Computed values

| formula | system | functional | remark | result |
|---|---|---|---|---|
| amorphous Si3N4 substrate covered with NH2 at 4.3 per nm² and NH at 4.3 per nm² | etch step (*N)3SiF + HF(g) + NH3(g) → (*N)2SiF2 + *NH + NH3(g) (HF breaking the Si-N back bond, with NH3 as the proton's relay), Si site, starting coordination 1 F (1.61 Å) + 3 N (1.74, 1.74, 1.75 Å), rupture of the 1.74 Å bond, lateral cell area 1.16 nm² | RPBE//r2SCAN+rVV10 | r2SCAN+rVV10 missed its lab check on barriers; a higher saddle may lie on the way; its edge-sharing tetrahedra may be unusually reactive; one patch of a glass that a learned potential made; one site of one small amorphous model; the surface is metastable, as it has a lower form | E(TS) − E(adsorbed reactants) 2.45 eV; barrier height relative to the separated reactants 1.84 eV; energy barrier for the back reaction from the adsorbed product complex 2.40 eV |
| a-Ta2O5 with a surface OH coverage of 4.7 per nm² | reaction C5H13O3Si* + H2 → C5H14O3Si + H* at a full inhibitor layer of trimethoxy(propyl)silane (bound by Si(nPr)(OMe)3 + H* → SiC5H13O2* + CH4O; 1.6 per nm²), 1.27 nm² surface unit cell | optB88-vdW//r2SCAN+rVV10 | r2SCAN+rVV10 missed its lab check on layers' densities and losses; one patch of a glass that a learned potential made; the slab has a lower form | ETS − EIS, with the adsorbed state as initial state (IS) 1.96 eV; TS energy relative to separated reactants 1.86 eV; reaction energy before product desorption, relative to the separated reactants 1.76 eV; reaction energy between isolated reactants and isolated products 3.28 eV; gaseous product desorption energy 1.52 eV |
| methylated a-SiO2 (SiOCH model) with 2.8 Si-CH3 and 1.4 OH per nm² | reaction O-H* + HfI4 → O-HfI3* + HI, 1.45 nm² surface unit cell | rev-vdW-DF2//r2SCAN+rVV10 | r2SCAN+rVV10 missed its lab check on barriers; one patch of a glass that a learned potential made; the slab may have a lower form | ETS − EIS, with the adsorbed state as initial state (IS) 0.44 eV; TS energy relative to separated reactants -0.30 eV |
| Cl-covered Si(001)-2×1, with one P atom just under the site | reaction H(g) + Cl* → HCl(g) (abstraction by a radical) at a surface Si atom, 2.36 nm² cell | r2SCAN+rVV10 | this method missed its lab check on barriers | surface reaction barrier from the adsorbed reactant, E_act 0.25 eV; transition state energy with respect to the isolated reactants 0.18 eV; reverse barrier height with respect to the products in their adsorbed state 1.56 eV; overall activation energy, largest rise from any state to a later one, with desorption included 0.25 eV |
| bare RuO2(110) | reaction H2 → H* + H*, 1.18 nm² cell | optB88-vdW//r2SCAN+rVV10 | r2SCAN+rVV10 missed its lab check on barriers; its electronic state is in doubt; r2SCAN+rVV10's magnetism here may be an artefact | ETS − EIS, with the adsorbed state as initial state (IS) 0.38 eV; TS energy relative to separated reactants -0.11 eV |
| otherwise H-covered Si(001)-2×1 | reaction SiCl3* + H* → SiCl2* + HCl(g) (elimination from an adsorbed fragment; the group's Cl leaves with the other site's H, and its Si atom bonds to that site) at the two atoms of one dimer (Si-SiCl3 and Si-H), 2.36 nm² cell | ωB97M-V//r2SCAN+rVV10 with a CCSD(T) cluster correction | not checked against measurements | barrier height 3.33 eV; reverse barrier height with respect to the products in their adsorbed state 1.07 eV |
| H12Si108 model of a-Si:H with 10% H | reaction Si-H + H2 → Si-H + H2 of one molecule with one Si-H bond, for a typical Si–H bond of 1.5 Å, d(Si–H) = 1.50 Å and d(Si–Si) = 2.38, 2.39, 2.41 Å at the attacked Si, departing H coordinated to 1 Si | r2SCAN on r2SCAN+rVV10 geometries | barely checked against measurements; a learned potential made the glass; other bonds change too; probably about 0.2 eV too low, to judge by coupled cluster on molecules | energy barrier relative to the most stable pre-reaction complex at the bond 2.35 eV |
| clean Mo(110) | reaction C6H13* + H2 → C6H14 + H* at a full inhibitor layer of hexanethiol (bound by HexSH → C6H13* + S* + ½ H2; 2.6 per nm²), 1.54 nm² surface unit cell | optB88-vdW//r2SCAN+rVV10 | r2SCAN+rVV10 missed its lab check on layers' densities and losses | ETS − EIS, with the adsorbed state as initial state (IS) 0.32 eV; TS energy relative to separated reactants 0.20 eV; largest barrier from a minimum on the path itself 0.97 eV; reaction energy before product desorption, relative to the separated reactants -0.86 eV; reaction energy between isolated reactants and isolated products -0.02 eV; gaseous product desorption energy 0.84 eV |
| clean Pt(111) | reaction C5H14NSi* + H2O → SiMe3(NMe2) + OH* at a full inhibitor layer of (dimethylamino)trimethylsilane (bound by SiMe3(NMe2) → SiC5H14N* + ½ H2; 1.8 per nm²), 1.67 nm² surface unit cell | rev-vdW-DF2//r2SCAN+rVV10 | r2SCAN+rVV10 missed its lab check on layers' densities and losses | ETS − EIS, with the adsorbed state as initial state (IS) 1.46 eV; TS energy relative to separated reactants 1.16 eV; reaction energy before product desorption, relative to the separated reactants 0.54 eV; reaction energy between isolated reactants and isolated products 1.47 eV; gaseous product desorption energy 0.94 eV |
| hydroxylated m-ZrO2(-111) with 4.5 × 10¹⁴ bridging OH/cm² | reaction Ru(dmbd)(CO)3 → RuC9H10O3* (in which its C bonds to the surface's O; Ru(dmbd)(CO)3 = tricarbonyl(2,3-dimethylbutadiene)ruthenium), 1.33 nm² surface unit cell | rev-vdW-DF2//r2SCAN+rVV10 | r2SCAN+rVV10 missed its lab check on barriers | ETS − EIS, with the adsorbed state as initial state (IS) 0.95 eV; TS energy relative to separated reactants 0.22 eV |
| Si0.5Ge0.5(100)(2×1) with one H per dimer atom | etch step (*Ge)(*GeH)(*Si)SiH + H2O(g) → (*Ge)(*Si)SiH(OH) + *GeH2 (H2O breaking the Si-Ge dimer bond), bonded neighbors of one Si in the initial state: H (1.49 Å), Si (2.36 Å), Ge (2.40 Å), Ge (2.45 Å), lateral cell area 1.22 nm² | rev-vdW-DF2//r2SCAN+rVV10 | r2SCAN+rVV10 missed its lab check on barriers; one random arrangement of the alloy | forward activation barrier starting from the adsorbed reactant 1.02 eV; TS energy relative to separated reactants 0.88 eV; Ea,rev 1.51 eV; overall barrier (largest rise from any state to a later one) 1.02 eV |
| amorphous WO3 with an OH density of 4.1 nm⁻², as a model of native W oxide | reaction O-H* + Ru(tmm)(CO)3 → O-Ru(CO)3(tmm·H)* (Ru(tmm)(CO)3 = tricarbonyl(trimethylenemethane)ruthenium), 1.46 nm² surface unit cell | rev-vdW-DF2//r2SCAN+rVV10 | r2SCAN+rVV10 missed its lab check on barriers; one patch of a glass that a learned potential made | ETS − EIS, with the adsorbed state as initial state (IS) 0.94 eV; TS energy relative to separated reactants 0.35 eV |
| clean Cu(111) | reaction C4H9S* → C4H8 + SH* at a full inhibitor layer of butanethiol (bound by BuSH → C4H9S* + ½ H2; 6.1 per nm²), 1.48 nm² surface unit cell | r2SCAN+rVV10 | this method missed its lab check on layers' densities and losses; a higher saddle may lie on the way; its electronic state is in doubt | activation energy Ea 2.07 eV |
| otherwise clean AlN(10-10) surface | reaction C2H5* + H* → C2H6(g) (recombinative desorption) at two bonded surface atoms (Al-C2H5 and N-H), surface cell area 1.23 nm² | HSE06-D3(BJ)//r2SCAN+rVV10 | r2SCAN+rVV10 missed its lab check on barriers | barrier height 1.93 eV; reverse barrier height with respect to the products in their adsorbed state 0.77 eV |
| bare TiN(100) | reaction W(CO)6 → W(CO)5* + CO* at a full inhibitor layer of butanethiol (bound by BuSH → C4H9S* + ½ H2; 5.6 per nm²), less one molecule per cell,, 1.78 nm² cell | r2SCAN+rVV10 | not checked against measurements; a structure isn't fully relaxed; an unconfirmed saddle; the reference layer relaxed to a lower form | ETS − EIS, with the adsorbed state as initial state (IS) 2.86 eV |
| α-phase Al2O3(0001) surface after hydroxylation, with an areal density of bridging OH of 15.3 nm⁻² | reaction O-H* + Si(nPr)Cl3 → O-Si(nPr)Cl2* + HCl (first ligand exchange), surface cell area 1.37 nm² | rev-vdW-DF2//r2SCAN+rVV10 | r2SCAN+rVV10 missed its lab check on barriers | surface reaction barrier from the adsorbed reactant, E_act 1.11 eV; transition state energy with respect to the isolated reactants 0.49 eV; reverse reaction barrier measured from an intermediate 1.19 eV; overall activation energy, largest rise from any state to a later one, with desorption included 1.11 eV |
| Re(0001) with 1.0 F per nm² on its terrace | etch step *ReF3 + *F → ReF4(g) (the Re is an adatom, and takes F from the terrace), 1.05 nm² cell | RPBE//r2SCAN+rVV10 | not checked against measurements; a higher saddle may lie on the way | activation energy barrier 0.72 eV; energy barrier of the back reaction from the adsorbed products 0.33 eV |
| a-HfO2 with a surface OH coverage of 6.7 per nm² | reaction O-H* + hexyne → O-(hexyne·H)* (hexyne = 3-hexyne), 1.19 nm² surface unit cell | rev-vdW-DF2//r2SCAN+rVV10 | r2SCAN+rVV10 missed its lab check on barriers; a lower path may exist; one patch of a glass that a learned potential made | ETS − EIS, with the adsorbed state as initial state (IS) 1.65 eV; TS energy relative to separated reactants 0.88 eV |
| otherwise H-terminated 4H-SiC(000-1) with bilayer steps | reaction CH3* + H* → CH4(g) (recombinative desorption) at two neighbouring atoms of a step's edge (Si-CH3 and Si-H), surface cell area 2.62 nm² | ωB97M-V//r2SCAN+rVV10 | r2SCAN+rVV10 missed its lab check on barriers; a spin crossing wasn't calculated; a state with two lone dangling bonds may have a lower, spin-polarized form | barrier height 3.81 eV |
| amorphous Si28B6P4O75 (BPSG, 3 B : 2 P : 14 Si) | reaction P-O + H2O → P-OH + H-O of one molecule with one P-O bond, attack on P with 4 O ligands, at one bond of length 1.58 Å selected for a low TS, leaving O attached to 1 P and 1 Si at 131° relative to the bond | PBE0-D3(BJ) on r2SCAN+rVV10 geometries | barely checked against measurements; the glass is a bond-switching model; other bonds change too; probably about 0.2 eV too low, to judge by coupled cluster on molecules; the highest of 3 saddles; the H passes by way of another atom; includes the molecule's move from another atom, where it may react more easily; a higher saddle may lie on the way | energy barrier relative to the most stable pre-reaction complex at the bond 1.34 eV |
| H-covered Si0.75Ge0.25(001)-2×1, strained to the lattice of Si (−1.0%) | reaction H* + H* → H2(g) (recombinative desorption) at neighbouring atoms of two dimers in one row (Si-H and Si-H), 2.36 nm² cell | ωB97M-V//r2SCAN+rVV10 | r2SCAN+rVV10 missed its lab check on barriers; one random arrangement of the alloy | barrier height 2.83 eV; reverse barrier height with respect to the products in their adsorbed state 0.13 eV; overall activation energy, largest rise from any state to a later one, with desorption included 2.83 eV |
| clean (001) surface of C54-type TiSi2 | reaction Mo(NMe2)4 → Mo(NMe2)3* + NMe2* (Mo(NMe2)4 = tetrakis(dimethylamido)molybdenum), 1.57 nm² surface unit cell | RPBE//r2SCAN+rVV10 | r2SCAN+rVV10 missed its lab check on barriers; its electronic state is in doubt; other bonds change too; the slab has a lower form | ETS − EIS, with the adsorbed state as initial state (IS) 0.38 eV; TS energy relative to separated reactants -0.54 eV |
| (-111) surface of HfF4 | ligand transfer F* + Hhfac → hfac* + HF, which hands hfac to a top Hf atom (originally bonded to 6 F), surface unit cell of 1.78 nm² | r2SCAN+rVV10 | this method missed its lab check on barriers | forward activation barrier starting from the adsorbed reactant 0.74 eV; TS energy relative to separated reactants -0.46 eV; energy barrier of the back reaction from the adsorbed products 0.73 eV; overall energy barrier, desorption included (largest energy rise from any state to any later state) 0.74 eV |
| H-terminated Ge(110) (one H per surface Ge atom) | etch step (*Ge)(*GeH)2GeH + MeOH(g) → (*Ge)(*GeH)2Ge(OCH3) + H2(g) (MeOH replacing H), 1.36 nm² supercell | HSE06-D3(BJ)//r2SCAN+rVV10 with a ωB97M-V cluster correction | r2SCAN+rVV10 missed its lab check on barriers | E(TS) − E(adsorbed reactants) 1.94 eV; barrier height relative to the separated reactants 1.72 eV; energy barrier for the back reaction from the adsorbed product complex 1.85 eV; overall activation energy (maximum energy rise from any state to any later state, desorption included) 1.94 eV |
| hydroxylated MgO(111), with 13.1 bridging OH per nm² | etch step *Mg + *OH + HCl(g) → *Mg-Cl + H2O(g) (HCl turning OH into H2O), 0.91 nm² supercell | HSE06-D3(BJ)//r2SCAN+rVV10 | not checked against measurements; a barrierless path may exist; a higher saddle may lie on the way; the saddle covers only a later part of the step; the saddle may be that of another motion | forward barrier from the starting geometry of the path 0.85 eV; barrier height relative to the separated reactants -0.34 eV; overall activation energy (maximum energy rise from any state to any later state, desorption included) 0.85 eV |
| otherwise clean GaAs(001)-c(4×4)α | reaction PH3(g) + CH3* → PH2* + CH4(g) (exchange with a surface group; the molecule's H atom bonds to the surface group's C atom, and the rest of the molecule stays on the surface) at a surface Ga atom, a neighbouring As bears H, the dimer is the middle one of its block, 1.28 nm² cell | HSE06-D3(BJ)//r2SCAN+rVV10 | not checked against measurements | surface reaction barrier from the adsorbed reactant, E_act 1.55 eV; transition state energy with respect to the isolated reactants 0.76 eV; reverse barrier height with respect to the products in their adsorbed state 0.86 eV |
| Cu2O(100) with 5.6 bridging OH per nm² (a model of copper's native oxide) | reaction O-H* + Mo(C6H6)2 → O-Mo(C6H6)(C6H6·H)*, 1.43 nm² cell | r2SCAN+rVV10 | this method missed its lab check on barriers; a lower path may exist | ETS − EIS, with the adsorbed state as initial state (IS) 1.45 eV |
| clean W(110) | reaction CH3O3S* + H2O → MeSO3H + OH* at a full inhibitor layer of methanesulfonic acid (bound by MeSO3H → CH3SO3* + ½ H2; 6.1 per nm²), 1.48 nm² surface unit cell | optB88-vdW//r2SCAN+rVV10 | r2SCAN+rVV10 missed its lab check on layers' densities and losses; a higher saddle may lie on the way; a lower path may exist; includes a rearrangement of the surface; the top comes before the co-reactant splits | ETS − EIS, with the adsorbed state as initial state (IS) 1.99 eV |
| bare GaN(10-10) | reaction Be (adatom) + Ga (top layer) → Be (top layer) + Ga (adatom) (an adatom's exchange into the top layer), surface cell area 1.32 nm² | RPBE//r2SCAN+rVV10 | not checked against measurements | barrier height 0.42 eV; reverse reaction barrier 2.67 eV |